DFT results

According to PET-OMAD-S (machine-learned potential), Zn2Au2Ca3Sr3 in Amm2, No. 38 has a bulk modulus of 31 GPa.